DFT-r2SCAN predicts that interstitial H in amorphous In-Ga-Zn-O with an In:Ga:Zn atomic ratio of 4:2:3 (charge -1, as a hydroxyl whose O is bonded to In at 2.08 Å, In at 2.10 Å, with the next O 1.58 Å from H) (remark: a learned potential made the glass; this method's wavenumbers just missed their lab check) has a harmonic vibrational frequency of the O-H stretch of 2757 cm-1, an O–H bond length of 1.013 Å and a Bader charge of the hydrogen atom of 0.64 e.
DFT-r2SCAN predicts that interstitial H in amorphous In-Ga-Zn oxide (In:Ga:Zn = 4:1:1) (charge +1, as a hydroxyl whose O is bonded to Zn at 2.06 Å, Zn at 2.15 Å, In at 2.25 Å, with the next O 2.21 Å from H) (remark: a learned potential made the glass; this method's wavenumbers just missed their lab check) has a harmonic vibrational frequency of the O-H stretch of 3620 cm-1, an O–H bond length of 0.973 Å and a Bader charge of the hydrogen atom of 0.57 e.
DFT-r2SCAN gives interstitial H in amorphous In-Ga-Zn oxide (In:Ga:Zn = 2:2:1) (charge +1, as a hydroxyl whose O is bonded to Zn at 1.99 Å, In at 2.07 Å, with the next O 1.85 Å from H) (remark: a learned potential made the glass; this method's wavenumbers just missed their lab check) a harmonic vibrational frequency of the O-H stretch of 3496 cm-1, an O–H bond length of 0.976 Å and a Bader charge of the hydrogen atom of 0.60 e.
DFT-r2SCAN gives low-density amorphous InGaZnO4 (mass density 5.53 g/cm³) containing an H_i defect (charge +1, as a hydroxyl whose O is bonded to Ga at 1.92 Å, Zn at 1.96 Å, Zn at 2.39 Å, with the next O 2.29 Å from H) (remark: a learned potential made the glass; this method's wavenumbers just missed their lab check) a harmonic vibrational frequency of the O-H stretch of 3604 cm-1, an O–H bond length of 0.974 Å and a Bader charge of the hydrogen atom of 0.60 e.
DFT-r2SCAN predicts that interstitial hydrogen in amorphous indium gallium oxide (In:Ga = 3:1) (charge -1, as a hydroxyl whose O is bonded to In at 2.25 Å, Ga at 2.28 Å, In at 2.29 Å, with the next O 1.65 Å from H) (remark: a learned potential made the glass; this method's wavenumbers just missed their lab check) has a harmonic vibrational frequency of the O-H stretch of 2959 cm-1, an O–H bond length of 1.003 Å and a Bader charge of the hydrogen atom of 0.61 e.
DFT-r2SCAN predicts that interstitial H in amorphous In-Ga-Zn oxide (In:Ga:Zn = 2:1:1) (charge -1, as a hydroxyl whose O is bonded to Ga at 1.95 Å, Zn at 2.08 Å, Zn at 2.10 Å, with the next O 1.74 Å from H) (remark: a learned potential made the glass; this method's wavenumbers just missed their lab check) has a harmonic vibrational frequency of the O-H stretch of 3166 cm-1, an O–H bond length of 0.992 Å and a Bader charge of the hydrogen atom of 0.60 e.
DFT-r2SCAN gives interstitial H in amorphous In-Ga-Zn oxide (In:Ga:Zn = 1:1:2) (charge +1, as a hydroxyl whose O is bonded to In at 2.18 Å, In at 2.19 Å, with the next O 2.43 Å from H) (remark: a learned potential made the glass; this method's wavenumbers just missed their lab check) a harmonic vibrational frequency of the O-H stretch of 3674 cm-1, an O–H bond length of 0.970 Å and a Bader charge of the hydrogen atom of 0.58 e.
DFT-r2SCAN predicts that interstitial H in amorphous In-Zn oxide (In:Zn = 1:1) (charge -1, as a hydroxyl whose O is bonded to Zn at 2.17 Å, In at 2.28 Å, In at 2.30 Å, with the next O 2.95 Å from H) (remark: a learned potential made the glass; this method's wavenumbers just missed their lab check) has a harmonic vibrational frequency of the O-H stretch of 3507 cm-1, an O–H bond length of 0.972 Å and a Bader charge of the hydrogen atom of 0.49 e.
DFT-r2SCAN gives interstitial H in amorphous In-Ga-Zn-O with an In:Ga:Zn atomic ratio of 1:2:1 (charge -1, as a hydroxyl whose O is bonded to Ga at 1.86 Å, In at 2.14 Å, In at 2.61 Å, with the next O 1.55 Å from H) (remark: a learned potential made the glass; this method's wavenumbers just missed their lab check) a harmonic vibrational frequency of the O-H stretch of 2882 cm-1, an O–H bond length of 1.006 Å and a Bader charge of the hydrogen atom of 0.62 e.
DFT-r2SCAN predicts that interstitial H in amorphous In-Ga-Zn-O with an In:Ga:Zn atomic ratio of 10:1:1 (charge +1, as a hydroxyl whose O is bonded to In at 2.18 Å, In at 2.19 Å, with the next O 1.83 Å from H) (remark: a learned potential made the glass; this method's wavenumbers just missed their lab check) has a harmonic vibrational frequency of the O-H stretch of 3386 cm-1, an O–H bond length of 0.983 Å and a Bader charge of the hydrogen atom of 0.60 e.
DFT-r2SCAN gives interstitial hydrogen in amorphous gallium zinc oxide (Ga:Zn = 1:1) (charge -1, as a hydroxyl whose O is bonded to Zn at 2.01 Å, Ga at 2.03 Å, Zn at 2.07 Å, with the next O 1.55 Å from H) (remark: a learned potential made the glass; this method's wavenumbers just missed their lab check) a harmonic vibrational frequency of the O-H stretch of 2744 cm-1, an O–H bond length of 1.015 Å and a Bader charge of the hydrogen atom of 0.63 e.
DFT-r2SCAN predicts that interstitial H in amorphous In-Ga-Zn-O with an In:Ga:Zn atomic ratio of 1:3:2 (charge -1, as a hydroxyl whose O is bonded to Zn at 2.05 Å, Zn at 2.15 Å, In at 2.30 Å, with the next O 1.96 Å from H) (remark: a learned potential made the glass; this method's wavenumbers just missed their lab check) has a harmonic vibrational frequency of the O-H stretch of 3633 cm-1, an O–H bond length of 0.970 Å and a Bader charge of the hydrogen atom of 0.60 e.
DFT-r2SCAN predicts that interstitial H in amorphous In-Zn oxide (In:Zn = 1:5) (charge -1, as a hydroxyl whose O is bonded to Zn at 1.99 Å, Zn at 2.02 Å, In at 2.58 Å, with the next O 1.65 Å from H) (remark: a learned potential made the glass; this method's wavenumbers just missed their lab check) has a harmonic vibrational frequency of the O-H stretch of 3113 cm-1, an O–H bond length of 0.995 Å and a Bader charge of the hydrogen atom of 0.60 e.
DFT-r2SCAN gives interstitial hydrogen in amorphous indium zinc oxide (In:Zn = 2:1) (charge +1, as a hydroxyl whose O is bonded to Zn at 2.05 Å, In at 2.20 Å, with the next O 2.12 Å from H) (remark: a learned potential made the glass; this method's wavenumbers just missed their lab check) a harmonic vibrational frequency of the O-H stretch of 3656 cm-1, an O–H bond length of 0.969 Å and a Bader charge of the hydrogen atom of 0.54 e.
DFT-r2SCAN gives interstitial hydrogen in amorphous indium gallium oxide (In:Ga = 1:2) (charge -1, as a hydroxyl whose O is bonded to Ga at 1.88 Å, In at 2.21 Å, with the next O 2.26 Å from H) (remark: a learned potential made the glass; this method's wavenumbers just missed their lab check) a harmonic vibrational frequency of the O-H stretch of 3562 cm-1, an O–H bond length of 0.975 Å and a Bader charge of the hydrogen atom of 0.60 e.
DFT-r2SCAN gives H interstitial in amorphous In2O3 (charge -1, as a hydroxyl whose O is bonded to In at 2.24 Å, In at 2.27 Å, with the next O 2.04 Å from H) (remark: a learned potential made the glass; this method's wavenumbers just missed their lab check) a harmonic vibrational frequency of the O-H stretch of 3386 cm-1, an O–H bond length of 0.985 Å and a Bader charge of the hydrogen atom of 0.59 e.
DFT-r2SCAN gives interstitial hydrogen in amorphous indium tin oxide (In:Sn = 9:1) (charge -1, as a hydroxyl whose O is bonded to In at 2.15 Å, Sn at 2.34 Å, with the next O 1.91 Å from H) (remark: a learned potential made the glass; this method's wavenumbers just missed their lab check) a harmonic vibrational frequency of the O-H stretch of 3533 cm-1, an O–H bond length of 0.974 Å and a Bader charge of the hydrogen atom of 0.57 e.
DFT-r2SCAN predicts that interstitial H in amorphous Ga-Zn oxide (Ga:Zn = 1:2) (charge +1, as a hydroxyl whose O is bonded to Zn at 1.96 Å, Zn at 2.02 Å, Zn at 2.27 Å, with the next O 1.73 Å from H) (remark: a learned potential made the glass; this method's wavenumbers just missed their lab check) has a harmonic vibrational frequency of the O-H stretch of 3245 cm-1, an O–H bond length of 0.990 Å and a Bader charge of the hydrogen atom of 0.62 e.
DFT-r2SCAN gives interstitial H in amorphous In-Ga-Zn-O with an In:Ga:Zn atomic ratio of 1:4:1 (charge -1, as a hydroxyl whose O is bonded to Ga at 1.92 Å, Zn at 2.17 Å, Zn at 2.31 Å, with the next O 1.55 Å from H) (remark: a learned potential made the glass; this method's wavenumbers just missed their lab check) a harmonic vibrational frequency of the O-H stretch of 3243 cm-1, an O–H bond length of 0.984 Å and a Bader charge of the hydrogen atom of 0.62 e.
DFT-r2SCAN gives interstitial H in amorphous Ga2O3 (charge -1, as a hydroxyl whose O is bonded to Ga at 1.85 Å, Ga at 1.94 Å, with the next O 2.38 Å from H) (remark: a learned potential made the glass; this method's wavenumbers just missed their lab check) a harmonic vibrational frequency of the O-H stretch of 3693 cm-1, an O–H bond length of 0.969 Å and a Bader charge of the hydrogen atom of 0.61 e.
DFT-r2SCAN gives interstitial H in amorphous In-Ga-Sn-Zn oxide (In:Ga:Sn:Zn = 2:1:1:2) (charge +1, as a hydroxyl whose O is bonded to Ga at 1.91 Å, In at 2.08 Å, with the next O 1.44 Å from H) (remark: a learned potential made the glass; this method's wavenumbers just missed their lab check) a harmonic vibrational frequency of the O-H stretch of 2210 cm-1, an O–H bond length of 1.044 Å and a Bader charge of the hydrogen atom of 0.64 e.
DFT-r2SCAN gives interstitial H in amorphous In-Ga-Zn-O with an In:Ga:Zn atomic ratio of 5:1:6 (charge +1, as a hydroxyl whose O is bonded to Zn at 2.10 Å, In at 2.28 Å, In at 2.36 Å, with the next O 1.73 Å from H) (remark: a learned potential made the glass; this method's wavenumbers just missed their lab check) a harmonic vibrational frequency of the O-H stretch of 3102 cm-1, an O–H bond length of 0.998 Å and a Bader charge of the hydrogen atom of 0.62 e.
DFT-r2SCAN predicts that interstitial hydrogen in amorphous indium gallium oxide (In:Ga = 2:1) (charge +1, as a hydroxyl whose O is bonded to In at 2.19 Å, In at 2.23 Å, In at 2.40 Å, with the next O 2.24 Å from H) (remark: a learned potential made the glass; this method's wavenumbers just missed their lab check) has a harmonic vibrational frequency of the O-H stretch of 3513 cm-1, an O–H bond length of 0.980 Å and a Bader charge of the hydrogen atom of 0.60 e.
DFT-r2SCAN gives interstitial hydrogen in amorphous gallium zinc oxide (Ga:Zn = 2:1) (charge +1, as a hydroxyl whose O is bonded to Zn at 2.03 Å, Ga at 2.09 Å, Zn at 2.09 Å, with the next O 2.04 Å from H) (remark: a learned potential made the glass; this method's wavenumbers just missed their lab check) a harmonic vibrational frequency of the O-H stretch of 3615 cm-1, an O–H bond length of 0.973 Å and a Bader charge of the hydrogen atom of 0.59 e.